Compound	Case	Method	Remark	E<sub>TS</sub> − E<sub>IS</sub>, with the reactants adsorbed separately as the initial state [eV]
the reaction Ru(CH2CHCHCH2)(PhEt)* + O* → Ru(CH2CHCHCH2)* + cyclo[C(CH2CH3)CH(O)CHCHCHCH]* on Ru(10-11)	PhEt: ethylbenzene	rev-vdW-DF2	this method missed its lab check; a lower path, on which other bonds change too, may exist; further bonds break past the saddle	3.70